First-principles data

compound & space group & theory & result \\
\hline
CoO(OH)$_2$ & No. 19 & r2SCAN+U+rVV10 & mass per unit volume 4.28 g/cm3; energy above the convex hull of competing phases 149 meV atom⁻¹ \\
CsFeCu$_3$As$_2$ & No. 11 & r2SCAN+rVV10 & mean atomic volume 19.2 Å³ per atom \\